formula; symmetry; case; functional; static permittivity entered in the AMSET transport calculation; effective energy of the polar optical phonons [meV]
RbAuS3; No. 15; -; phonons at Γ and the response to a field (r2SCAN+rVV10); 8.4; 8
Zn2PBr; No. 122; -; phonons at Γ and the response to a field (r2SCAN); 12.8; 17
Li2HgGeO4; No. 121; -; phonons at Γ and the response to a field (r2SCAN+rVV10); 11.1; 41
Si3As4; No. 215; temperature: 600, carriers: holes, doping: 19; phonons at Γ and the response to a field (r2SCAN+rVV10); 14.6; 42